Calculated properties

We ran r2SCAN meta-GGA on a Hf vacancy in hafnium disilicide [Cmcm] and found that its defect relaxation volume (108-site supercell) is -7.1 Å3. When a surface O atom (bonded to 3 Mo, and to Ru of the adsorbate; 0.1 Å above the adsorbate-free surface's top heavy atom) beside reacted tricarbonyl(1,3-cyclohexadiene)ruthenium (split into C8H8O2Ru (on Mo and O) and CO (on Mo)) on Mo(110), with half a layer of O in threefold hollows (2×1) (coverage 0.89 per nm²) is calculated with RPBE ΔSCF on r2SCAN+rVV10 geometries (remark: its lab check passed, but had no case like this; other products may be lower), the O 1s core-level binding energy (CLBE, Fermi-level reference, aligned to one measured peak) is 530.41 eV. When Mo on W's site in amorphous W36Si14N50 (mean over sites) is calculated with RPBE on r2SCAN geometries (remark: not checked against measurements; a learned potential made the glass; some hops don't start from their lowest state; sites were chosen for an easy hop of the host's atom), the binding energy of the solute–V_W pair at neighbouring sites (positive = bound) is -0.14 eV, the ΔE‡ for the hop into a neighboring W vacancy is 1.13 eV and the ΔQ relative to W self-diffusion (ΔE$_m$ − E$_b$, vacancy mechanism, E$_b$ > 0 for attraction) is -0.10 eV. When the decomposition of chemisorbed or physisorbed AlF$_2$ to surface-bound AlF and F on Al/Rh-terminated RhAl(110) is calculated with r2SCAN+rVV10//rev-vdW-DF2 (remark: the same calculation in rev-vdW-DF2 missed its lab check), the activation energy from the adsorbed reactant is 0.97 eV. We ran scalar-relativistic r2SCAN on an isolated pair of neutral Pd and Cd atoms (lowest electronic state found, spin-unrestricted) and found that its 2M_S at R = 0.9 Å is 0.00, its 2M_S at R = 1 Å is 4, its 2M_S at R = 1.2 Å is 2, its 2M_S at R = 1.3 Å is 0.00, its 2M_S at R = 1.4 Å is 0.00 and its 2M_S at R = 1.5 Å is 0.00. We ran LAK on r2SCAN geometries on an O atom (bonded to 3 Ga; 3.47 Å from the defect) at an O vacancy (charge +2; the missing O was bonded to 4 Ga; nearest metals Ga at 1.9 Å, Ga at 2.1 Å, Ga at 2.2 Å, Ga at 2.4 Å and Ga at 3.6 Å) in amorphous Ga-Zn-O with Ga:Zn = 5:1 (remark: such values missed their lab check; a learned potential made the glass) and found that its C_Q(¹⁷O) is 5.14 MHz. We ran rev-vdW-DF2 on SiO adsorbed at the Al-terminated γ-TiAl(110) surface (remark: this method missed its lab check; some starts fell apart, so it may be short-lived) and found that its E$_{ads}$ (negative if bound) is -3.02 eV and its formation energy referenced to gas-phase H$_2$O, SiH$_4$ and H$_2$ is -1.71 eV. When amorphous Al$_2$O$_3$ bearing 7.2 OH per nm², with adsorbed CH$_2$F$_2$ (non-dissociative adsorption, θ = 0.90 nm⁻²) is calculated with r2SCAN+rVV10 (remark: not checked against measurements; one small patch, and a learned potential made the glass; the surface is metastable, as it has a lower form), the adsorption energy E$_{ads}$ (negative = exothermic) is -0.60 eV. When monolayer MoSe$_2$ capped with one MoSSe layer (S-Mo-Se, Se facing up) in AbA CaC stacking order (stacking notation starts at the bottom, capitals mark anions, common in-plane lattice imposed on the layers) is calculated with optB86b-vdW (remark: not checked against measurements), the calculated band-gap energy is 0.81 eV. We ran PBEsol on HSE06 geometries on a N vacancy adjacent to the H interstitial in β-silicon nitride (charge -3, spin 1/2, on the N site with 3 Si at a mean 1.74 Å, about Cs symmetry, nucleus: Si with 3 N at 1.83 Å and 1 Si at 2.38 Å, 2.38 Å from the atom with the most spin, mean of 2 alike) (remark: the isotropic part lacks core polarization) and found that its Si-29 contact hyperfine constant is -102 MHz and its A$_{dip}$(²⁹Si) (A∥ = A$_{iso}$ + 2A_dip) is -17.1 MHz. When the initial uptake of tricarbonyl(trimethylenemethane)ruthenium after the inhibitor bis(dimethylamino)dimethylsilane (100 Pa; a layer with a one-molecule gap in each cell wherever it stays, which leaves SiOCH with none) on Ru(0001) (bare) versus SiOCH, represented by methylated amorphous SiO$_2$ with 2.8 Si–CH$_3$ and 1.4 OH per nm² (precursor supplied at 10 Pa) is calculated with transition-state theory on r2SCAN+rVV10 (no better than guessing on published processes) (remark: this method missed its lab check on sticking probabilities; first steps on ideal surfaces, not a film's selectivity; one patch of a glass that a learned potential made; the slab may have a lower form; this approach missed its lab check on selectivity; uptake on Ru(0001) may be too high; uptake on SiOCH may be too low), the log10 of the uptake rate ratio of Ru(0001) to SiOCH at 150 °C is 11.0. We ran B2GP-PLYP-D3(BJ)//ωB97X-D3(BJ) on the gas-phase ion-pair formation e⁻ + SiF3(NMe2) → SiF3⁻ + NMe2⁺ + e⁻ (remark: not checked against measurements; a ground state's spin is unsure; the ion is taken intact, though it has a lower isomer) and found that its thermochemical threshold at 0 K is 11.00 eV. When the Si–Cl bond-breaking reaction of Si(SiH$_3$)$_3$–Cl, a cluster model for Si following halogen-based etching, with OH⁻(aq) (3 more waters included explicitly, 1 mol dm⁻³ etchant, proceeds directly with no adduct) is calculated with LC-ωPBE-D3(BJ)/SMD//B3LYP-D4 (remark: this method missed its lab check; in ωB97M-V/SMD it lies below a neighboring minimum, so is no barrier from that side), the G(TS) − G(separated reactants) for Si–O bond making, Si–Cl bond breaking and 2 H transfers at 25 °C is 39.1 kJ/mol. When interstitial H in BN [F-43m] (in its lowest form at each charge) is calculated with r2SCAN meta-GGA (remark: not checked against measurements), the Ω$_{rel}$ at q = 0 is 5.2 Å3, the dE_f/dε for biaxial strain in the (001) plane, tension positive, q = 0 is -200 meV/%, the dE_f/dε for uniaxial stress ∥ [110] (ε > 0 in tension, q = 0, min. over orientations) is -184 meV/% and the strain derivative of the defect formation energy for uniaxial stress along [110] (tensile strain positive), charge state 0, maximum over defect orientations is -17 meV/%. When the reaction MoO2Cl2 → MoO2Cl2* (between the inhibitors) at a full inhibitor layer of butyltrihydroxysilane (bound by Si(nBu)(OH)3 → SiC4H11O3* + ½ H2; 5.6 per nm²), less one molecule per cell, on bare TiN(100) (1.78 nm² cell) is calculated with optB88-vdW//r2SCAN+rVV10 (remark: not checked against measurements), the E(adsorbed products) − E(separated reactants) is -1.38 eV. When a free-standing 1.28 nm diameter [001] nanowire of WSi2 [I4/mmm] (75 atoms per repeat, as W25Si50, 300 K, current along the wire) is calculated with r2SCAN meta-GGA (remark: not checked against measurements), the G$_{ball}$ (ΔE$_F$ = -0.2 eV) is 11.4 G₀, the G$_{ball}$ (ΔE$_F$ = -0.1 eV) is 11.6 G₀, the G$_{ball}$ (ΔE$_F$ = +0.1 eV) is 7.93 G₀ and the G$_{ball}$ (ΔE$_F$ = +0.2 eV) is 7.16 G₀.